DFT results

Calculations on B on S's site in Zn4SeS3 in P-43m (an ordered alloy) with r2SCAN (remark: the spin is unsure; this charge state isn't settled) yield a μ_B in the PAW sphere at defect charge state q = 0 of 0.28 μB and a μ_B in the PAW sphere at defect charge state q = -2 of 0.26 μB.
With r2SCAN+rVV10, we obtain for a substitutional B impurity at the Mo site in molybdite (molybdenum trioxide) (remark: the spin is unsure) a μ_B in the PAW sphere at defect charge state q = +1 of 0.00 μB and a μ_B in the PAW sphere at defect charge state q = 0 of -0.01 μB.